Calculated properties

otherwise H-terminated Si(110), band of the umbrella of CH3 bonded to Si (one mode per cell) at the reacting site after the step SiH3CH3(g) → SiH2CH3* + H* (at two bonded surface atoms (bare Si and bare Si)), 1.3 nm² cell by rev-vdW-DF2 (remark: the product may have lower forms) => harmonic vibrational frequency 1234 cm-1
α-quartz O₂Si, lithium-carbon pair (Liᵢ–C_O), charge 0, C1 symmetry, local vibrational mode: the highest of 2 found about its light atoms, in a phonon gap by PBEsol at r²SCAN's lattice (remark: its lab check passed, but had no case like this; further local modes may be missing) => harmonic frequency 957 cm-1